{"compound": "Yb4Bi3", "space_group": "I-43d, No. 220", "method": "r2SCAN", "remark": "doubtful: the average over energy may be far from the value at the Fermi level itself, and can even change the other way", "electronic density of states near the Fermi level (within about 0.4 eV) [states/eV per atom]": 8.800}
{"compound": "CaYRhPd", "space_group": "F-43m, No. 216", "system": "Li-for-Pd substitution, site fraction 1/8", "method": "HSE06", "electronic density of states near the Fermi level (within about 0.4 eV) [states/eV per atom]": 0.362}
{"compound": "VZn3Ga3", "space_group": "R-3m", "system": "neutral V-on-Zn antisite, 28-atom cell", "method": "PBEsol", "electronic density of states near the Fermi level (within about 0.4 eV) [states/eV per atom]": 0.350, "spin polarisation near the Fermi level [%]": -0.20, "largest atomic spin magnetic moment [μ_B]": 0.221}
{"compound": "La2Ir4InGa3", "space_group": "P-4m2, No. 115", "system": "Ru-for-Ir substitution (site 1 of 3), dopant: Ru, 12.5%", "method": "r2SCAN", "electronic density of states near the Fermi level (within about 0.4 eV) [states/eV per atom]": 0.473}
{"compound": "Ta2CSeS", "space_group": "P2/m, No. 10", "method": "LDA", "electronic density of states near the Fermi level (within about 0.4 eV) [states/eV per atom]": 0.241}
{"compound": "AgCuSnTe3", "space_group": "P21/m, No. 11", "system": "neutral interstitial H, supercell of 24 atoms", "method": "r²SCAN-L", "electronic density of states near the Fermi level (within about 0.4 eV) [states/eV per atom]": 0.374}
{"compound": "Cu2GeS2Se", "space_group": "Imm2, No. 44", "system": "Sb-for-Ge substitution, site fraction 1/5", "method": "PBEsol", "electronic density of states near the Fermi level (within about 0.4 eV) [states/eV per atom]": 0.218}
{"compound": "NbMo3Al2C2", "space_group": "P3m1", "system": "Sn substituting for Al (next to 6 Al, 3 Mo and 3 Nb), 1 in 8", "method": "r²SCAN-L", "electronic density of states near the Fermi level (within about 0.4 eV) [states/eV per atom]": 0.580}
{"compound": "PdNi2Ge4", "space_group": "R-3m", "method": "rev-vdW-DF2", "electronic density of states near the Fermi level (within about 0.4 eV) [states/eV per atom]": 0.360}
{"compound": "Sr2MgAu4Si3", "space_group": "P-4m2, No. 115", "system": "neutral Mg monovacancy, supercell of 40 atoms", "method": "HSE06", "electronic density of states near the Fermi level (within about 0.4 eV) [states/eV per atom]": 0.300}
{"compound": "LaAl3Si", "space_group": "I4mm, No. 107", "system": "Ge-for-Al substitution (5-fold site), site fraction 1/15", "method": "vdW-DF-cx", "electronic density of states near the Fermi level (within about 0.4 eV) [states/eV per atom]": 0.459}
{"compound": "Ca3LaNi8", "space_group": "R3m, No. 160", "system": "neutral Ni monovacancy (site 1 of 4), supercell of 36 atoms", "method": "r²SCAN-L", "electronic density of states near the Fermi level (within about 0.4 eV) [states/eV per atom]": 0.774}
{"compound": "Au7InSn2Sb2", "space_group": "Fmmm", "system": "Ga substituting for Au (6-fold site), 1 in 14", "method": "r2SCAN", "electronic density of states near the Fermi level (within about 0.4 eV) [states/eV per atom]": 0.398}
{"compound": "Au2Zn3Sn2", "space_group": "P63/mmc, No. 194", "system": "neutral Au-on-Zn antisite (11-fold site), supercell of 42 atoms", "method": "PBEsol", "electronic density of states near the Fermi level (within about 0.4 eV) [states/eV per atom]": 0.322}
{"compound": "Fe3Co", "space_group": "C2/m", "system": "Cu substituting for Fe (site 2 of 3), 1 in 24", "method": "r2SCAN", "electronic density of states near the Fermi level (within about 0.4 eV) [states/eV per atom]": 0.467, "spin polarisation near the Fermi level [%]": -43.33, "net μ_spin per cell [μ_B]": 75.61, "largest atomic spin magnetic moment [μ_B]": 2.874}
{"compound": "NbMo3Se6Te2", "space_group": "P3m1, No. 156", "system": "neutral Se monovacancy (site 3 of 6), supercell of 36 atoms", "method": "HSE03", "electronic density of states near the Fermi level (within about 0.4 eV) [states/eV per atom]": 0.268}
{"compound": "Fe2TlS2", "space_group": "I4/mmm, No. 139", "method": "BLYP", "electronic density of states near the Fermi level (within about 0.4 eV) [states/eV per atom]": 0.504}
{"compound": "Zr2Ti5N7", "space_group": "I4/mmm, No. 139", "system": "W-for-Ti substitution (site 3 of 3), dopant: W, 10%", "method": "HISS", "electronic density of states near the Fermi level (within about 0.4 eV) [states/eV per atom]": 0.280}
{"compound": "SrYNi2Ge4", "space_group": "C2, No. 5", "system": "La-for-Sr substitution, site fraction 1/4", "method": "r²SCAN+rVV10", "electronic density of states near the Fermi level (within about 0.4 eV) [states/eV per atom]": 0.387}
{"compound": "Au8CuSn2", "space_group": "C2/m", "method": "SG4", "electronic density of states near the Fermi level (within about 0.4 eV) [states/eV per atom]": 0.331}
{"compound": "Ti3Co2Pd2As4", "space_group": "Pm, No. 6", "system": "neutral Co monovacancy (11-fold site), supercell of 33 atoms", "method": "HSE06", "electronic density of states near the Fermi level (within about 0.4 eV) [states/eV per atom]": 0.332}
{"compound": "YRuCu", "space_group": "C2/m, No. 12", "system": "Ti-for-Y substitution, site fraction 1/12", "method": "PBEsol", "electronic density of states near the Fermi level (within about 0.4 eV) [states/eV per atom]": 0.714}
{"compound": "Sn3Si4", "space_group": "C2/m", "system": "neutral Si vacancy (site 2 of 4), 42-atom cell", "method": "r2SCAN", "electronic density of states near the Fermi level (within about 0.4 eV) [states/eV per atom]": 0.128}
{"compound": "TaWMo3", "space_group": "I4mm, No. 107", "system": "Nb-for-W substitution, site fraction 1/5", "method": "HSE06", "electronic density of states near the Fermi level (within about 0.4 eV) [states/eV per atom]": 0.318}